Calculated properties

rhombohedral Y₄CaSe₅ (#166) by r²SCAN -> shear modulus μ 36.0 GPa, elastic modulus (E) 93.0 GPa, Poisson's ratio (μ) 0.29, mass density 5.41 g/cm^3, hydrostatic bulk modulus 74.4 GPa, A^U 2.7
orthorhombic Ni₂Ca₃O₇ (#36) by r²SCAN+U -> shear modulus μ 61.9 GPa, elastic modulus (E) 160 GPa, Poisson's ratio (μ) 0.29, mass density 4.42 g/cm^3, hydrostatic bulk modulus 123 GPa, A^U 0.50
cubic Al₁₂NiY₄ (#229) by r²SCAN -> shear modulus μ 71.5 GPa, elastic modulus (E) 169 GPa, Poisson's ratio (μ) 0.18, mass density 3.91 g/cm^3, hydrostatic bulk modulus 87.3 GPa, A^U 0.00
CaPt2Sb2 (P21/m) by r²SCAN -> shear modulus μ 18.3 GPa, elastic modulus (E) 51.6 GPa, Poisson's ratio (μ) 0.41, mass density 9.84 g/cm^3, hydrostatic bulk modulus 96.3 GPa, A^U 0.93